With PBE, we obtain for a free-standing 2D crystal of HfSSe in P3m1 (1 ML) a computed band gap of 0.8 eV.